[r2SCAN+D3(BJ)-ATM] Mo4GaSe8 in #119 (remark: doubtful: the cell's symmetry or starting geometry may have kept it from a lower structure): density of states within about 0.4 eV of the Fermi level = 0.465 states/eV per atom, spin polarisation near the Fermi level = -29.20 %
[r2SCAN-L] Mg3Au12In in P4/mmm, neutral Au vacancy (site 5 of 5), 32-atom cell: density of states within about 0.4 eV of the Fermi level = 0.310 states/eV per atom
[DFT (LDA)] Sc2NO in R-3m: density of states within about 0.4 eV of the Fermi level = 0.261 states/eV per atom
[HISS] BiRu3O6 in #146: density of states within about 0.4 eV of the Fermi level = 0.360 states/eV per atom
[DFT-PBEsol] B1 cadmium selenide, point defect Nb_Cd, 1 out of 16: density of states within about 0.4 eV of the Fermi level = 0.281 states/eV per atom
[BLYP] SnCd4SeTe4 in #69: density of states within about 0.4 eV of the Fermi level = 0.297 states/eV per atom
[SOGGA] Sc6Sn2O in Fm-3m: density of states within about 0.4 eV of the Fermi level = 1.147 states/eV per atom
[HISS] La2PdCu3Sn4 in C222: density of states within about 0.4 eV of the Fermi level = 0.343 states/eV per atom
[DFT-PBEsol] Pd4Ag5 in #12: density of states within about 0.4 eV of the Fermi level = 0.506 states/eV per atom
[DFT (LDA)] InBi4Se7 in P-3m1, neutral In interstitial, 36-atom cell: density of states within about 0.4 eV of the Fermi level = 0.265 states/eV per atom
[r2SCAN+rVV10] ScNiAl in P31m, neutral Sc vacancy, 27-atom cell: density of states within about 0.4 eV of the Fermi level = 0.647 states/eV per atom
[DFT-PBEsol] Cu2Sb-type manganese aluminum germanide, point defect Ga_Al, 1 out of 8: density of states within about 0.4 eV of the Fermi level = 0.552 states/eV per atom, spin polarisation near the Fermi level = -40.50 %, net spin moment of the cell = 14.09 μB, largest spin moment on one atom = 1.773 μB